Crystal  Symmetry  Case  Method  Remark  Result
tetragonal TiOF  P41212, #92  -  MACE-MPA-0 (machine-learned potential)  -  volume 11.8 Å³ per atom
cubic ZnPdPtMn  F-43m, #216  at 4 GPa  DFT-PBEsol  -  lattice constant a 6.042 Å; density 12.71 g/cm³; mean distance to the nearest neighbour 2.616 Å; mean distance from the Zn site to its 8 nearest neighbours 2.616 Å
tetragonal AgNi2Sc3  P4/mmm, #123  -1.2% (100) biaxial strain  PET-OMAD-S (machine-learned potential)  -  volume 16.4 Å³ per atom
rhombohedral MnLi2TeO6  R3, #146  ferromagnetic alignment  GAM  -  largest spin moment on one atom 2.995 μB
Zn3Al2S5Se  R3  +1% biaxial strain in the (0001) plane  DFT-PBEsol  -  mean electron effective mass 0.21 electron masses
monoclinic Sn5In2Ti4Ge  Cm, #8  -  DFT-PBEsol  -  volume 19.8 Å³ per atom
cubic Mg6Cr  Fm-3m, #225  -  DFT-HSE06  not the ground state  volume 23.8 Å³ per atom
tetragonal PbCdRb2Te4  I-42m, #121  -  DFT-PBEsol  -  bulk modulus 17 GPa